Simulation summary

originally bare monoclinic HfO₂(1̄11) on which O has been replaced by 2 Cl at 5.3 per nm², recoil ejection of HfCl2 from the surface, 19.99 eV recoil along the outward surface normal applied to HfCl₂ as a unit, bridging ligands included, 4 Hf-O and 2 Cl-Hf surface bonds, Hf 5.73 Å beneath the topmost atom, 1.31 nm² supercell, T = 0 K, single MD trajectory, fragment taken as the kicked atoms with any ligands carried along, less any that detached; r2SCAN molecular dynamics (remark: may be off, as the trajectory didn't conserve energy well); peak force opposing the fragment's departure: 7.28 eV/Å; height of the departing fragment above its starting position at the greatest restoring force: 0.73 Å
bare buckled-dimer Ge(100)-p(2×2) + O (18.8 nm⁻²), recoil ejection of GeO from the surface, kick along the outward normal to the group GeO as a whole with ligands that it shared with its neighbours, which has 3 Ge-O and 1 O-Ge bonds to the surface and whose Ge lies 1.11 Å below the highest atom, 1.28 nm² cell at 0 K, one trajectory after a recoil of 18.21 eV, the departing fragment being the kicked atoms with any ligands that hung on them, less any that have broken away; r2SCAN molecular dynamics; peak force opposing the fragment's departure: 6.49 eV/Å; height of the departing fragment above its starting position at the greatest restoring force: 1.28 Å
rearranged form of fluorinated β-Ga2O3(010), with terminal F and bridging F, recoil ejection of GaF from the surface, one trajectory at a recoil energy of 14.49 eV, collective outward-normal kick to GaF including bridging ligands, 2 Ga-O, 3 Ga-F and 1 F-Ga surface bonds, Ga 1.57 Å below the highest atom, 1.37 nm² cell, 0 K, departing species defined as the kicked atoms and any ligands hanging on them, excluding any that split off; r2SCAN molecular dynamics; peak force opposing the fragment's departure: 6.16 eV/Å; height of the departing fragment above its starting position at the greatest restoring force: 0.61 Å
Cl-modified Cu(110) (8.4 Cl nm⁻² added to the bare surface), recoil ejection of Cu from the surface, kick along the outward normal to the Cu atom, which has 7 Cu-Cu and 2 Cu-Cl bonds to the surface and lies 1.82 Å below the highest atom, 0.72 nm² cell at 0 K, one trajectory after a recoil of 6.24 eV, the departing fragment being the kicked atoms with any ligands that hung on them, less any that have broken away; r2SCAN molecular dynamics; peak force opposing the fragment's departure: 2.72 eV/Å; height of the departing fragment above its starting position at the greatest restoring force: 4.73 Å
bare rutile GeO2(110), recoil ejection of Ge from the surface, kick along the outward normal to the Ge atom, which has 6 Ge-O bonds to the surface and lies 1.09 Å below the highest atom, 1.07 nm² cell at 0 K, one trajectory after a recoil of 9.053 eV, the departing fragment being the kicked atoms with any ligands that hung on them, less any that have broken away; r2SCAN molecular dynamics (remark: may be off, as the trajectory didn't conserve energy well); peak force opposing the fragment's departure: 7.15 eV/Å; height of the departing fragment above its starting position at the greatest restoring force: 0.41 Å